First-principles data

- bare Rh(111) surface, full inhibitor layer of aniline (bound by aniline → C6H6N* + ½ H2), 0.99 nm² surface unit cell, packing density 3.0 molecules/nm²: r²SCAN+rVV10 mean d(N-Rh) of the bonds to the surface 2.13 Å, mean d(C-Rh) of the bonds to the surface 2.18 Å, mean Bader (QTAIM) charge of a molecule's largest adsorbed fragment -0.45 e, shift in the slab cell's dipole moment on inhibitor coverage, relative to the uninhibited surface (positive end towards vacuum counted as positive) 0.82 e Å